When ordered ZnS0.5Se0.5 (P3m1, No. 156) ((0001) in-plane biaxial strain of +3%) is calculated with SevenNet-0 (machine-learned potential), the E_strained − E_unstrained is 14.14 meV/atom and the average in-plane stress (tensile positive) is 3.316 GPa.
When CsRbSnI6 (F-43m, No. 216) ((111) in-plane biaxial strain of -1.5%) is calculated with DFT-PBEsol, the E_strained − E_unstrained is 1.648 meV/atom and the average in-plane stress (tensile positive) is -0.439 GPa.